Calculated properties

free-standing (001) slab of polar orthorhombic (Pca21) Hf$_{0.5}$Zr$_{0.5}$O$_2$ with 3 cation layers, polar axis [001], Hf planes alternating with Zr planes, adsorbed F⁻ (positive face) and F on O sites (negative face), each at a coverage of 1 per 26 Å² by r²SCAN+rVV10 (remark: not checked against measurements; the bare film is only metastable) -> reaction energy per pair of surface charges added to the bare film, consuming HF and releasing H$_2$O (negative = favorable) -4.259 eV, shift in bulk-based ionization potential from the bare-slab value (averaged over both surfaces) -0.01 eV
free-standing (100) slab of polar orthorhombic (Pca21) ZrO$_2$ with 6 cation layers, c-axis polarization, 1 NH$_3$ added to each side of the slab, in-plane cell area 26 Å² by LDA on r²SCAN+rVV10 geometries (remark: not checked against measurements; the bare film is only metastable) -> ΔE per adsorbed NH$_3$ with respect to the clean film (negative when adsorption is favored) -1.712 eV
a free-standing (112) film of 8 cation layers cut from tetragonal (P42/nmc) HfO2, indexed on a 3.6 × 3.6 × 5.2 Å cell, with 3 HF taken up on each face per 36 Å² cell by one-shot HSE06 on r²SCAN+rVV10 orbitals and geometries (remark: not checked against measurements; the bare film is only metastable; it may have no barrier to the lower form; only metastable) -> ΔE per adsorbed HF with respect to the clean film (negative when adsorption is favored) -2.016 eV